Computed values

Crystal & Case & Theory & Remark & Energy change on moving the solute from an interstitial site in bulk Cu to the most stable segregation site [eV] \\
\hline
N at the Σ5 (001) twist grain boundary in fcc Cu & one solute atom per 0.64 nm² & r2SCAN & this method missed its lab check & -0.64 \\